- ordered Ba3Mg0.5Zn0.5Se4 (R32, No. 155): HISS+SOC calculated band gap 2.8 eV
- Rh3P3ICl5 (P31m, No. 157): M08-HX calculated band gap 4.9 eV